[HSE06] HfO2 in the tetragonal P42/nmc structure with Mn replacing 6.25% of the cations, charge-balanced by vacancies on 3.12% of the O sites, relaxed lattice parameters and positions (zero stress), one Hf30Mn2O62 SQS, no configurational averaging (remark: the same calculation in r2SCAN+rVV10 missed its lab check; the tetragonal cell is distorted, and is tetragonal only on average): mean static permittivity (at fixed strain) = 27.6, lowest principal static permittivity (at fixed strain) = 22.2, middle principal static permittivity (at fixed strain) = 26.4, highest principal static permittivity (at fixed strain) = 34.1
[r²SCAN+rVV10 with PBEsol's Born charges and ε∞] rutile-structured TiO2, (110) film at -0.5% biaxial strain, space group Imma, the ideal rutile cell's axes a ≤ b, single domain at 0 K and fixed strain (remark: this method missed its lab check; its symmetry isn't settled; undoped rutile TiO2 comes out much too soft): mean static permittivity = 246, static permittivity normal to the film = 297, static permittivity along a = 221, static permittivity along b = 221, static permittivity along c = 295
[LDA] polar orthorhombic (Pca21) HfO2 with Gd on 6.25% of the cation sites and compensating vacancies on 1.56% of the O sites, (111) film, biaxial strain ε = -1%, one quasi-random cation arrangement in a Hf30Gd2O63 cell (remark: not checked against measurements): mean static permittivity (at fixed strain) = 20.8, static permittivity normal to the film (at fixed strain) = 21.3, mean optical permittivity = 5.11, static permittivity along the long axis a (at fixed strain) = 18.5, static permittivity along b (at fixed strain) = 22.5, static permittivity along the polar axis c (at fixed strain) = 21.5
[PBEsol] P21/c-ZrO2, lattice-matched to the polar phase's (111) plane under +1% biaxial strain, in its own preferred orientation by energy (remark: not checked against measurements): mean static permittivity (at fixed strain) = 22.1, static permittivity normal to the film (at fixed strain, with its long axis at about 55° to the film's normal, its twofold axis at about 55° to the film's normal and the normal within its obtuse angle) = 23.1, mean optical permittivity = 5.51, lowest principal static permittivity (at fixed strain) = 19.0, middle principal static permittivity (at fixed strain) = 22.9, highest principal static permittivity (at fixed strain) = 24.3
[HSE06] La,Cl-codoped t-ZrO2 (P42/nmc) with 3.12% La on the cation sublattice and 1.56% Cl on the anion sublattice, relaxed lattice parameters and positions (zero stress), one Zr31LaO63Cl SQS, no configurational averaging (remark: the same calculation in r2SCAN+rVV10 missed its lab check; the tetragonal cell is distorted, and is tetragonal only on average; functionals disagree widely): mean static permittivity (at fixed strain) = 27.8, lowest principal static permittivity (at fixed strain) = 18.3, middle principal static permittivity (at fixed strain) = 32.1, highest principal static permittivity (at fixed strain) = 33.1
[PBEsol] polar orthorhombic (Pca21) HfO2 with Sc on 6.25% of the cation sites and compensating vacancies on 1.56% of the O sites, (111) film at -2% biaxial strain, one quasi-random Hf30Sc2O63 cell (remark: not checked against measurements): mean static permittivity (at fixed strain) = 21.0, static permittivity normal to the film (at fixed strain) = 22.1, mean optical permittivity = 5.11, static permittivity along the long axis a (at fixed strain) = 18.8, static permittivity along b (at fixed strain) = 22.4, static permittivity along the polar axis c (at fixed strain) = 21.8
[r²SCAN+rVV10] monoclinic (P21/c) Hf0.5Zr0.5O2 with Y on 6.25% of the cation sites, Ga on 6.25% of the cation sites and compensating vacancies on 3.12% of the O sites, stress-free, one quasi-random Hf14Zr14Y2Ga2O62 cell: mean static permittivity (at fixed strain) = 19.0, lowest principal static permittivity (at fixed strain) = 15.9, middle principal static permittivity (at fixed strain) = 20.4, highest principal static permittivity (at fixed strain) = 20.8
[r2SCAN] Hf0.5Zr0.5O2 in the tetragonal P42/nmc structure with Er replacing 12.5% of the cations, charge-balanced by vacancies on 3.12% of the O sites, relaxed lattice parameters and positions (zero stress), one Hf14Zr14Er4O62 SQS, no configurational averaging (remark: the same calculation in r2SCAN+rVV10 missed its lab check): mean static permittivity (at fixed strain) = 32.6, lowest principal static permittivity (at fixed strain) = 25.5, middle principal static permittivity (at fixed strain) = 35.7, highest principal static permittivity (at fixed strain) = 36.7
[r2SCAN] polar orthorhombic (Pca21) ZrO2 with Mg on 3.12% of the cation sites and compensating vacancies on 1.56% of the O sites, (111) film, biaxial strain ε = +1%, one quasi-random cation arrangement in a Zr31MgO63 cell (remark: not checked against measurements): mean static permittivity (at fixed strain) = 27.0, static permittivity normal to the film (at fixed strain) = 26.5, mean optical permittivity = 4.95, static permittivity along the long axis a (at fixed strain) = 22.0, static permittivity along b (at fixed strain) = 29.0, static permittivity along the polar axis c (at fixed strain) = 29.9
[PBEsol] rutile TiO2 with 2 Ti replaced by Ga and 2 interstitial hydrogen in a supercell of 8 formula units, lowest-energy arrangement identified, unstressed, P1, a ≤ b in the ideal rutile setting, single-domain constant-strain response at 0 K (remark: the same calculation in r2SCAN+rVV10 missed its lab check; undoped rutile TiO2 comes out much too soft): mean static permittivity = 68.4, static permittivity along a = 50.4, static permittivity along b = 54.0, static permittivity along c = 101
[r²SCAN+rVV10] polar orthorhombic (Pca21) Hf0.5Zr0.5O2 with Y on 6.25% of the cation sites and compensating vacancies on 1.56% of the O sites, (001) film, biaxial strain ε = -3%, one quasi-random cation arrangement in a Hf15Zr15Y2O63 cell (remark: not checked against measurements): mean static permittivity (at fixed strain) = 21.3, static permittivity normal to the film (at fixed strain) = 24.5, mean optical permittivity = 4.84, static permittivity along the long axis a (at fixed strain) = 18.1, static permittivity along b (at fixed strain) = 21.2, static permittivity along the polar axis c (at fixed strain) = 24.5
[r2SCAN] Pca2₁ HfO2 with 6.25% Sr on cation sites and compensating vacancies on 3.12% of O sites, dopants filling adjacent cation planes perpendicular to the b axis in turn, relaxed lattice, Hf30Sr2O62 simulation cell: mean static permittivity (at fixed strain) = 22.4, static permittivity along the long axis a (at fixed strain) = 20.8, static permittivity along b (at fixed strain) = 22.7, static permittivity along the polar axis c (at fixed strain) = 23.6